DFT results

Formula, Space group, Case, Functional, Remark, Energy of formation [eV per atom], measured
cubic LiMgPtPb, "F-43m, no. 216", -, RPA@r²SCAN, -, -0.51, -
monoclinic Gd6As2P3Te, "C2/m, no. 12", -, PBEsol, -, -1.61, -
monoclinic Hf2ZrWNi2Si6, "Cm, no. 8", -, PBEsol, -, -0.50, -
GeSi5, Fmm2, -, MACE-MPA-0 (machine-learned potential), -, 0.11, -
trigonal NbMoSiC3, "P3m1, no. 156", -, PBEsol, -, 0.23, -
tetragonal RuCuAl2, "P4/mmm, no. 123", -, WC, -, -0.50, -
Li2TiN2, P-3m1, -, PBEsol, -, -1.16, -
monoclinic Ag2HgSiSe3Te, "Cm, no. 8", -, HSE06, doubtful: it includes the strain energy of another functional's geometry, -0.31, -
hexagonal BaNbB4, "P6/mmm, no. 191", -, RPA@r²SCAN, doubtful: it includes the strain energy of another functional's geometry, -0.33, -
CBrN, Pmmn, -, PET-MAD-S 1.6+D3(BJ) (machine-learned potential), -, 0.36, "formation enthalpy 33.58 kcal/mol, or 0.4854 eV/atom (298 K)"
FeGaIn, Pmmm, -, PBEsol, -, -0.04, -
tetragonal TiTa2Mo, "P4/mmm, no. 123", -, LAK, -, -0.05, -
monoclinic Cu3AgO4, "P2, no. 3", -, r2SCAN, -, -0.56, -
rhombohedral HgInPSe, "R3m, no. 160", -, RPA@r²SCAN, -, -0.28, -
tetragonal RuRh2In3, "I4/mmm, no. 139", I4/mmm order with 56% unlike pairs, r2SCAN, -, -0.37, -
Ag2CdSiSe2Te2, Pc, -, HSE06, -, -0.37, -